{"compound": "rock-salt HfN", "system": "(001) slab, 6.8 Å film", "measured": "HfN (Fm-3m): work function 3.7 eV", "method": "DFT-r2SCAN", "workfunction [eV]": 2.25}